{"compound": "ThWN₃", "space_group": "Pm-3m, no. 221", "method": "r2SCAN+rVV10", "ΔE_f [eV per atom]": -1.29}